Calculated properties

## BaCu2GeS3Se (space group P1), -2% biaxial strain in the (100) plane
r2SCAN meta-GGA results
remark: without LO-TO splitting
top zone-centre optical mode: 389 cm⁻¹

## GaBiSe4 (space group Cmmm)
DFT-LDA results
remark: without LO-TO splitting
top zone-centre optical mode: 193 cm⁻¹

## CrGe2 (space group I4/mmm)
r2SCAN meta-GGA results
remark: without LO-TO splitting
top zone-centre optical mode: 287 cm⁻¹

## WPt5 (space group R32)
SevenNet-0 (machine-learned potential) results
remark: without LO-TO splitting
top zone-centre optical mode: 121 cm⁻¹